r²SCAN run on Al₅Zr₃ in Pmmm, no. 47 finished: mean Bader basin volume V_Bader of Zr = 17.2 Å³, mean Bader basin volume V_Bader of Al = 19.0 Å³
r²SCAN run on ZnAgYLa in F4̄3m, no. 216 finished: mean Bader basin volume V_Bader of La = 24.3 Å³, mean Bader basin volume V_Bader of Y = 18.6 Å³, mean Bader basin volume V_Bader of Ag = 30.6 Å³, mean Bader basin volume V_Bader of Zn = 28.1 Å³
r²SCAN run on Zn₈Cu₃Ba₃ in Immm, no. 71 finished: mean Bader basin volume V_Bader of Ba = 28.8 Å³, mean Bader basin volume V_Bader of Cu = 19.6 Å³, mean Bader basin volume V_Bader of Zn = 20.2 Å³
r2SCAN+rVV10 run on BeZnTe₂ in P4̄m2, no. 115 finished: mean Bader basin volume V_Bader of Zn = 16.4 Å³, mean Bader basin volume V_Bader of Be = 3.2 Å³, mean Bader basin volume V_Bader of Te = 40.6 Å³
r²SCAN run on RhHf₂Ge₂ in C2/m, no. 12 finished: mean Bader basin volume V_Bader of Hf = 14.9 Å³, mean Bader basin volume V_Bader of Rh = 19.0 Å³, mean Bader basin volume V_Bader of Ge = 18.7 Å³
r²SCAN run on Sn₂Co₃Zr₂ in R3m, no. 160 finished: mean Bader basin volume V_Bader of Zr = 14.3 Å³, mean Bader basin volume V_Bader of Co = 15.4 Å³, mean Bader basin volume V_Bader of Sn = 21.8 Å³
r²SCAN run on Pd₈BBi₂ in C2/m, no. 12 finished: mean Bader basin volume V_Bader of Pd = 17.1 Å³, mean Bader basin volume V_Bader of B = 5.7 Å³, mean Bader basin volume V_Bader of Bi = 20.6 Å³
r2SCAN+U+rVV10 run on CrCdCsCl₆ in P312, no. 149 finished: mean Bader basin volume V_Bader of Cs = 38.6 Å³, mean Bader basin volume V_Bader of Cd = 15.8 Å³, mean Bader basin volume V_Bader of Cr = 9.2 Å³, mean Bader basin volume V_Bader of Cl = 30.9 Å³
r²SCAN run on NaCu2(SeO4)2(OH)2 in C2/m finished: mean Bader basin volume V_Bader of Na = 9.2 Å³, mean Bader basin volume V_Bader of Cu = 8.9 Å³, mean Bader basin volume V_Bader of H = 1.6 Å³, mean Bader basin volume V_Bader of Se = 8.1 Å³, mean Bader basin volume V_Bader of O = 14.7 Å³
r²SCAN run on Ti₁₀Sb₇ in P3̄1m, no. 162 finished: mean Bader basin volume V_Bader of Ti = 12.4 Å³, mean Bader basin volume V_Bader of Sb = 28.2 Å³
r²SCAN run on Al₄PdY₅ in P4/mmm, no. 123 finished: mean Bader basin volume V_Bader of Y = 17.2 Å³, mean Bader basin volume V_Bader of Pd = 28.4 Å³, mean Bader basin volume V_Bader of Al = 28.9 Å³
r²SCAN run on In₂Ni₄La₂Ca in C2/m, no. 12 finished: mean Bader basin volume V_Bader of Ca = 15.2 Å³, mean Bader basin volume V_Bader of La = 23.8 Å³, mean Bader basin volume V_Bader of Ni = 19.5 Å³, mean Bader basin volume V_Bader of In = 24.9 Å³
r²SCAN run on CsZn2In2F7 in R32 finished: mean Bader basin volume V_Bader of Cs = 38.2 Å³, mean Bader basin volume V_Bader of Zn = 11.8 Å³, mean Bader basin volume V_Bader of In = 32.6 Å³, mean Bader basin volume V_Bader of F = 16.8 Å³
r²SCAN run on In₃PdRh₂La₃ in P6̄2m, no. 189 finished: mean Bader basin volume V_Bader of La = 22.3 Å³, mean Bader basin volume V_Bader of Rh = 25.9 Å³, mean Bader basin volume V_Bader of Pd = 22.8 Å³, mean Bader basin volume V_Bader of In = 23.3 Å³
r²SCAN run on LaCuSbO in P4/nmm finished: mean Bader basin volume V_Bader of La = 20.4 Å³, mean Bader basin volume V_Bader of Cu = 15.5 Å³, mean Bader basin volume V_Bader of Sb = 32.8 Å³, mean Bader basin volume V_Bader of O = 13.5 Å³
r²SCAN run on Ag₂Pd₉Mn in P4/mmm, no. 123 finished: mean Bader basin volume V_Bader of Mn = 10.7 Å³, mean Bader basin volume V_Bader of Pd = 15.8 Å³, mean Bader basin volume V_Bader of Ag = 14.9 Å³
r²SCAN run on ordered Y₂Mg₀.₅Zn₀.₅ in P4/mmm, no. 123 finished: mean Bader basin volume V_Bader of Y = 25.2 Å³, mean Bader basin volume V_Bader of Mg = 32.5 Å³, mean Bader basin volume V_Bader of Zn = 30.7 Å³
r²SCAN run on ZnNi₁₀P₃ in P3̄m1, no. 164 finished: mean Bader basin volume V_Bader of Ni = 10.6 Å³, mean Bader basin volume V_Bader of Zn = 11.6 Å³, mean Bader basin volume V_Bader of P = 12.0 Å³
r2SCAN+rVV10 run on C₁₆H₁₅BrN₂OS₂ in P1̄, no. 2 finished: mean Bader basin volume V_Bader of C = 10.4 Å³, mean Bader basin volume V_Bader of H = 6.0 Å³, mean Bader basin volume V_Bader of O = 13.3 Å³, mean Bader basin volume V_Bader of N = 12.4 Å³, mean Bader basin volume V_Bader of S = 28.1 Å³, mean Bader basin volume V_Bader of Br = 35.9 Å³
r²SCAN run on BaCaPtGa in Amm2 finished: mean Bader basin volume V_Bader of Ba = 31.5 Å³, mean Bader basin volume V_Bader of Ca = 17.8 Å³, mean Bader basin volume V_Bader of Pt = 38.9 Å³, mean Bader basin volume V_Bader of Ga = 32.3 Å³
r²SCAN run on YNbFe2 in P4/mmm finished: mean Bader basin volume V_Bader of Y = 16.7 Å³, mean Bader basin volume V_Bader of Nb = 16.1 Å³, mean Bader basin volume V_Bader of Fe = 19.5 Å³
r²SCAN run on CuPt₉Nb₂ in P4/mmm, no. 123 finished: mean Bader basin volume V_Bader of Nb = 11.5 Å³, mean Bader basin volume V_Bader of Pt = 16.6 Å³, mean Bader basin volume V_Bader of Cu = 10.6 Å³
r2SCAN+rVV10 run on RbAg3Te2 in C2/m finished: mean Bader basin volume V_Bader of Rb = 29.2 Å³, mean Bader basin volume V_Bader of Ag = 20.5 Å³, mean Bader basin volume V_Bader of Te = 38.9 Å³
r²SCAN run on SnZn₂Zr in P4/mmm, no. 123 finished: mean Bader basin volume V_Bader of Zr = 15.6 Å³, mean Bader basin volume V_Bader of Zn = 16.7 Å³, mean Bader basin volume V_Bader of Sn = 23.4 Å³